{"compound": "clean Pt(111) surface", "system": "one impact of a neutral 4 eV Xe atom, 45° off-normal incidence, aimed along a line 0.88 Å from one top-layer Pt atom and 1.29 Å from another, substrate temperature 0 K", "method": "r2SCAN molecular dynamics", "remark": "not checked against measurements; one trajectory, not a mean", "number of the slab's bonds left broken": 0.00}